First-principles data

| Compound | Space group | System | Functional | Remark | Result |
|---|---|---|---|---|---|
| Ag$_{4}$In(10-11) surface | R-3m, rhombohedral | slab thickness = 10.3 Å | r2SCAN meta-GGA | - | theoretical VBM–CBM gap 0.00 eV |
| CaScTaIr$_{2}$(100) surface | I-4m2, tetragonal | slab thickness = 8.7 Å | PET-MAD-S 1.6 (machine-learned potential) | - | specific surface energy 1.64 J m⁻² |
| GaSiGe2C3N | Pm | - | HSE06 hybrid DFT | - | average distance from Si to its 4 nearest neighbors 1.896 Å; average distance from Ge to its 4 nearest neighbors 1.946 Å |
| W2MoVTe8 | P3m1 | - | HSE06 hybrid DFT | doubtful: the moment doesn't fit the electron count, so bands are partly filled on this k-mesh | theoretical gap between the highest occupied and lowest unoccupied levels 0.000 eV; maximum atom-resolved spin moment 1.828 Bohr magnetons |